First-principles data

PET-OMat-S (machine-learned potential) predicts that AlNPSb (space group No. 156) has a compression modulus of 74 GPa. SCAN gives alpha-GeSe (remark: doubtful: it includes the strain energy of another functional's geometry) an energy difference ΔE vs. the rock salt (B1) structure of -7.22 meV per atom.